Computed values

compound	space group	system	functional	remark	result
Ta2NbSiC4	P3m1	P substituting for C (next to 1 Nb and 3 Ta), 1 in 16	r²SCAN+SOC	-	DOS near EF (about ±0.4 eV) 0.364 states/eV per atom
Fe2RhNi9	P4/mmm	neutral Ni vacancy (site 1 of 4), 48-atom cell	DFT-PBEsol	-	DOS near EF (about ±0.4 eV) 1.093 states/eV per atom; spin polarization near the Fermi level -49.07 %; total spin moment per cell 49.06 Bohr magnetons; largest on-site spin moment 2.881 Bohr magnetons
triclinic niobium trisulphide	-	Cd_Nb center (site 1 of 2), 1 in 8	rVV10	-	DOS near EF (about ±0.4 eV) 0.238 states/eV per atom
monoclinic TiMo2CrN4	Cm, No. 8	C_N center (next to 3 Cr and 3 Ti), 1 in 16	DFT-PBEsol	doubtful: the cells may differ in a second way, such as a distortion that only some of them made, so their differences needn't come from the stated change	DOS near EF (about ±0.4 eV) 0.493 states/eV per atom; spin polarization near the Fermi level -1.31 %; total spin moment per cell 0.336 Bohr magnetons; largest on-site spin moment 1.342 Bohr magnetons
orthorhombic V2Mo2Ge3Si5	Amm2, No. 38	Mn_V center (next to 3 Ge and 7 Si), 1 in 6	DFT-r2SCAN	-	DOS near EF (about ±0.4 eV) 0.316 states/eV per atom
orthorhombic Pd5CuSn2	Pbam, No. 55	neutral Sn_Pd center (site 2 of 3), 32-atom cell	DFT (LDA)	-	DOS near EF (about ±0.4 eV) 0.421 states/eV per atom
CrPd3Cu3	P63/m	-	DFT-HSE06	not the ground state	DOS near EF (about ±0.4 eV) 0.368 states/eV per atom; spin polarization near the Fermi level 31.79 %; largest on-site spin moment 3.727 Bohr magnetons
cubic YScAl4	F-43m, No. 216	Zr_Sc center, 1 in 8	HISS	-	DOS near EF (about ±0.4 eV) 0.391 states/eV per atom
V2ReMoS8	Pmm2	neutral H interstitial, 24-atom cell	r²SCAN+rVV10	-	DOS near EF (about ±0.4 eV) 0.166 states/eV per atom
orthorhombic LaCoAl	Pbcm, No. 57	-	DFT-r2SCAN	-	DOS near EF (about ±0.4 eV) 0.705 states/eV per atom
tetragonal Mg2TiRh4In	P4/mmm, No. 123	Si_In center, 1 in 4	DFT-HSE06	-	DOS near EF (about ±0.4 eV) 0.185 states/eV per atom
cubic Nb6MnRh	Pm-3, No. 200	-	DFT-r2SCAN	-	DOS near EF (about ±0.4 eV) 0.843 states/eV per atom
Sr5MgZn2	Fmmm	Ba substituting for Sr (9-fold site), 1 in 20	DFT-PBEsol	-	DOS near EF (about ±0.4 eV) 1.135 states/eV per atom
theta-Al2Cu	-	Sb_Al center, 25% Sb	TM	-	DOS near EF (about ±0.4 eV) 0.316 states/eV per atom
Mg3CdIr4Rh4Al4	P-43m	-	LAK	doubtful	DOS near EF (about ±0.4 eV) 0.294 states/eV per atom
rhombohedral Hf2CSn	R3m, No. 160	neutral V_Hf center (site 1 of 2), 28-atom cell	DFT-HSE06	-	DOS near EF (about ±0.4 eV) 0.279 states/eV per atom